| Crystal | Symmetry | Case | Theory | Result |
|---|---|---|---|---|
| CaOsSi2 | Cmcm | - | DFT-r2SCAN | volume 18.4 Å³ per atom |
| AlO6ScZn3 | R3m | - | DFT-r2SCAN | net moment 0.00 μB per atom |
| As2Hg | P-3m1 | - | r2SCAN+D4 | energy of formation 0.02 eV per atom |
| MgN6Ti5 | C2/m | - | DFT-r2SCAN | shear modulus 201 GPa; Young's modulus 485 GPa |
| PbCu2TeSe2 | Cmc21 | - | r2SCAN+rVV10 | net moment 0.00 μB per atom |
| Ac4As3Se | Cmmm | - | DFT-r2SCAN | density 7.65 g/cm³; energy above competing phases -8 meV/atom; cohesive energy 5.08 eV/atom; states at Fermi level 0.24 per eV per atom |
| Fe2HgO4 | Fd-3m | temperature: 300 | DFT-HSE06 | share of the heat-carrying phonons' scattering that is by four-phonon collisions at 300 K by the Boltzmann equation in HSE06 11.6 %; free path beyond which half of the heat is carried at 300 K by the Boltzmann equation in HSE06 16.6 nm |
| Ba3MgSi8 | R32 | - | DFT-r2SCAN | density 3.83 g/cm³; energy above competing phases 89 meV/atom; cohesive energy 4.04 eV/atom; states at Fermi level 0.07 per eV per atom |